HSE03+SOC run on tetragonal BaPt2Al2 intermetallic (space group No. 129), (100)-oriented surface, 6.6 Å thick film finished: work function = 3.39 eV
HSE06 run on La5FeAg2 (space group Pbam), (010) surface, 18.3 Å film finished: work function = 3.00 eV
r2SCAN+rVV10 run on tetragonal Hf3Mn2Pd intermetallic (space group No. 123), (110)-oriented surface, 4.5 Å thick film finished: work function = 4.16 eV
PBEsol run on TiPd (space group P4/mmm), (110) surface, 21.7 Å film finished: work function = 4.20 eV
PBEsol run on BaNiSi, (001) film, about 8 Å thick (on the ordered crystal's own axes), with Ge for the outermost Si finished: work function = 4.05 eV
HSE06 run on Ag8Sb (space group I4/mmm), (100) surface, 13.0 Å film finished: work function = 4.02 eV
HSE06 run on tetragonal titanium nickel silicide (TiNi2Si3) (space group No. 139), (101)-oriented surface, 11.0 Å thick film finished: work function = 4.43 eV
HSE06 run on Ta2Mo2C3 (space group C2/m), (001) surface, 10.4 Å film finished: work function = 3.88 eV
PBEsol run on tetragonal vanadium molybdenum tantalum oxide (VMoTaO6) (space group No. 113), (100)-oriented surface, 7.1 Å thick film (remark: doubtful) finished: work function = 4.93 eV
PBEsol run on Fe2Co (space group Fmmm), (001) surface, 5.9 Å film finished: work function = 4.90 eV
PBEsol run on orthorhombic manganese monoboride (MnB) (space group No. 63), (001)-oriented surface, 13.2 Å thick film finished: work function = 4.68 eV
r2SCAN+SOC run on tetragonal RhCu5 intermetallic (space group No. 123), (101)-oriented surface, 10.0 Å thick film finished: work function = 4.59 eV